Calculated properties

- tetragonal NbCu₂Al in P4/mmm: r2SCAN density 7.431 g/cm³, mean distance to the nearest neighbour 2.579 Å, lattice constant a 2.837 Å, lattice constant c 6.857 Å, mean distance from the Cu site to its 12 nearest neighbours 2.708 Å
- Ag3InSnBi in R3: r2SCAN density 9.341 g/cm³, mean distance to the nearest neighbour 2.971 Å, lattice constant a 5.886 Å, lattice constant c 13.62 Å, mean distance from the Ag site to its 8 nearest neighbours 2.999 Å
- tetragonal Mo₂CrNiN in P4/mmm: PBEsol density 8.748 g/cm³, mean distance to the nearest neighbour 2.095 Å, lattice constant a 4.021 Å, lattice constant c 3.718 Å, mean distance from the Ni site to its 12 nearest neighbours 2.773 Å
- triclinic PSnF₇ in P-1: r2SCAN+rVV10 density 4.289 g/cm³, mean distance to the nearest neighbour 1.739 Å, lattice constant a 4.591 Å, lattice constant b 6.995 Å, lattice constant c 7.229 Å, mean distance from the Sn site to its 3 nearest neighbours 2.312 Å
- tetragonal MoOCl₄ in I4: r2SCAN+rVV10 density 3.081 g/cm³, mean distance to the nearest neighbour 2.093 Å, lattice constant a 8.273 Å, lattice constant c 3.997 Å, mean distance from the Mo site to its first shell of neighbours 1.695 Å
- KS3 in C2: PBEsol density 1.908 g/cm³, mean distance to the nearest neighbour 2.322 Å, lattice constant a 12.27 Å, lattice constant b 6.066 Å, lattice constant c 6.330 Å, β of the conventional cell 90.43 °; vs lab value: KS3 (phase not stated): density 2.21 g/cm³
- tetragonal LaLu₂Co₂B₂O₃ in I4/mmm: r2SCAN density 9.069 g/cm³, mean distance to the nearest neighbour 2.056 Å, lattice constant a 3.496 Å, lattice constant c 20.27 Å, mean distance from the Lu site to its 13 nearest neighbours 2.690 Å
- rhombohedral Mg₄Be₃S₆Se in R3m: r2SCAN density 2.417 g/cm³, mean distance to the nearest neighbour 2.260 Å, lattice constant a 3.777 Å, lattice constant c 65.97 Å, mean distance from the Mg site to its 4 nearest neighbours 2.397 Å
- cubic HoMg₂ in Fd-3m: PBEsol density 4.588 g/cm³, mean distance to the nearest neighbour 3.185 Å, lattice constant a 8.519 Å, mean distance from the Mg site to its 6 nearest neighbours 3.012 Å
- cubic Ag₃TeSe₄ in Pm-3m, ordered, space group C2/m, 50% unlike pairs: r2SCAN density 7.225 g/cm³, mean distance to the nearest neighbour 2.804 Å, lattice constant a 5.607 Å
- Mn3Si in Pm-3n: r2SCAN (remark: doubtful: the run may have ended in a false, metastable or unconverged electronic or spin state) density 7.065 g/cm³, mean distance to the nearest neighbour 2.313 Å, lattice constant a 4.493 Å, mean distance from the Mn site to its 14 nearest neighbours 2.611 Å; vs lab value: Mn3Si (high temperature form): density 6.6 g/cm³ (pycnometry)
- orthorhombic Ti₂I₃Br₃ in Amm2: rev-vdW-DF2 density 4.683 g/cm³, mean distance to the nearest neighbour 2.646 Å, lattice constant a 6.134 Å, lattice constant b 11.91 Å, lattice constant c 6.953 Å, mean distance from the I site to its 2 nearest neighbours 2.776 Å
- monoclinic SnGa₄O₇ in Pc: r2SCAN density 4.987 g/cm³, mean distance to the nearest neighbour 1.863 Å, lattice constant a 6.402 Å, lattice constant b 5.327 Å, lattice constant c 10.37 Å, β of the conventional cell 106.3 °
- fcc Nb: PBEsol density 8.538 g/cm³, mean distance to the nearest neighbour 2.945 Å, lattice constant a 4.165 Å, mean distance from the Nb site to its 12 nearest neighbours 2.945 Å; vs lab value: Nb (Im-3m): density 8.57 g/cm³ (at STP)
- orthorhombic HfMn₂Ga₄ in Immm: PBEsol density 8.976 g/cm³, mean distance to the nearest neighbour 2.517 Å, lattice constant a 2.952 Å, lattice constant b 4.100 Å, lattice constant c 17.34 Å, mean distance from the Mn site to its 7 nearest neighbours 2.592 Å
- tetragonal Hf₆ZrTiN₂ in P4/mmm, ordered, space group P4/mmm, 67% unlike pairs: r2SCAN density 11.48 g/cm³, mean distance to the nearest neighbour 2.419 Å